We ran HSE on MgVO2 (I41/amd) and found that its theoretical widest gap near the Fermi level is 2.761 eV, its theoretical gap between filled and empty levels is 2.761 eV and its largest spin moment on one atom is 2.358 μB.